Simulation summary

Crystal, Space group, Case, Method, Remark, Result
platinum dialuminide (PtAl2), Fm-3m, "fluorite phase, compressive loading parallel to [111], uniaxial stress condition", DFT (r2SCAN), past the first instability in r2SCAN, lateral strain normal to both the load axis and [1-10] at 8% axial compression 2.8 %; lateral strain normal to both the load axis and [1-10] at 10% axial compression 3.5 %; lateral strain normal to both the load axis and [1-10] at 12% axial compression 4.2 %; lateral strain normal to both the load axis and [1-10] at 14% axial compression 4.9 %; lateral strain normal to both the load axis and [1-10] at 16% axial compression 5.6 %; lateral strain normal to both the load axis and [1-10] at 18% axial compression 6.3 %
copper (Cu), Fm-3m, "ordered substitutional alloy with Pb occupying 1/16 of the Cu sites, neutral Cu15Pb cell of space group Im-3m, uniaxial tension along [110], other stress components relaxed", DFT (r2SCAN), -, lateral strain ε_lat parallel to [001] at 10% axial extension -11.1 %